| Crystal | Method | Acceptor level [eV] |
|---|---|---|
| Si, doped with 10^20.45 cm⁻³ Ga, grown at 1200 °C | HSE (25% exact exchange in Si, 33% in Ge) | 0.0513 |
| zinc-doped CuInSe2 with a dopant concentration of 10^18.5 cm⁻³, annealed at 400 °C after growth at 750 °C, an anion share of 1, a copper share of 1 and a hydrogen partial pressure of 10^−2 bar | r2SCAN | 0.0386 |
| SnS:Na (N_Na = 10^19.2 cm⁻³, T_growth = 500 °C, anion share = 0.9) | HSE (33% exact exchange) | 0.00140 |
| ZnTe:Li (N_Li = 10^19.5 cm⁻³, T_growth = 1000 °C, anion share = 0.85) | HSE (33% exact exchange) with Kumagai-Oba correction | 0.0447 |